Calculated properties

crystal & space group & system & theory & remark & cell volume per atom [Å³/atom] \\
\hline
sodium trichloride (NaCl$_{3}$) & No. 166 & +1% uniaxial strain along [1-100] & MS1 & doubtful: the cells may differ in a second way, such as a distortion that only some of them made, so their differences needn't come from the stated change & 29.0 \\